Simulation summary

Within r²SCAN, Fe2Rh (space group P4/mmm, #123) is found to have a unscreened plasma energy of free electrons of 4.90 eV, a least unscreened plasma energy over polarisations of 4.80 eV, a lowest plasmon of 8.75 eV, a sunlight absorbed by an opaque piece of 39 %, a daylight through a 10 nm film of 15 % and a width of hyperbolic range of 0.00 eV.
NbMo14Al (space group Cmmm) was studied in r²SCAN, where its unscreened plasma energy of free electrons equals 4.78 eV, its least unscreened plasma energy over polarisations equals 4.16 eV, its lowest plasmon equals 11.76 eV, its plasmonic quality −ε1/ε2 at 633 nm equals 0.09, its sunlight absorbed by an opaque piece equals 34 % and its daylight through a 10 nm film equals 15 %.
Within r²SCAN, Ba2AgAu3Zn4 (space group P-4m2, #115) is found to have a unscreened plasma energy of free electrons of 4.36 eV, a least unscreened plasma energy over polarisations of 3.62 eV, a lowest plasmon of 7.95 eV, a plasmonic quality −ε1/ε2 at 633 nm of 0.74, a sunlight absorbed by an opaque piece of 33 % and a daylight through a 10 nm film of 29 %.
BaCuIn6 (space group P4/mmm, #123) was studied in r²SCAN, where its unscreened plasma energy of free electrons equals 4.56 eV, its least unscreened plasma energy over polarisations equals 3.58 eV, its lowest plasmon equals 10.91 eV, its plasmonic quality −ε1/ε2 at 633 nm equals 0.21, its sunlight absorbed by an opaque piece equals 33 % and its daylight through a 10 nm film equals 18 %.
Within r²SCAN, SrAgAuGa2 (space group Imm2, #44) is found to have a unscreened plasma energy of free electrons of 5.13 eV, a least unscreened plasma energy over polarisations of 4.84 eV, a lowest plasmon of 11.62 eV, a plasmonic quality −ε1/ε2 at 633 nm of 0.38, a sunlight absorbed by an opaque piece of 36 % and a daylight through a 10 nm film of 21 %.
Within r²SCAN, Zr2CP (space group R-3m, #166) is found to have a unscreened plasma energy of free electrons of 5.01 eV, a least unscreened plasma energy over polarisations of 3.53 eV, a lowest plasmon of 19.40 eV, a sunlight absorbed by an opaque piece of 52 %, a daylight through a 10 nm film of 29 % and a width of hyperbolic range of 0.25 eV.
Within r²SCAN, La3Zn4Ge4 (space group C2/m, #12) is found to have a unscreened plasma energy of free electrons of 2.87 eV, a least unscreened plasma energy over polarisations of 2.24 eV, a lowest plasmon of 13.67 eV, a sunlight absorbed by an opaque piece of 48 %, a daylight through a 10 nm film of 22 % and a width of hyperbolic range of 0.00 eV.
Within r²SCAN, Y2Pt2Si3 (space group Cmcm, #63) is found to have a unscreened plasma energy of free electrons of 2.63 eV, a least unscreened plasma energy over polarisations of 1.97 eV, a lowest plasmon of 17.29 eV, a sunlight absorbed by an opaque piece of 50 %, a daylight through a 10 nm film of 25 % and a width of hyperbolic range of 0.00 eV.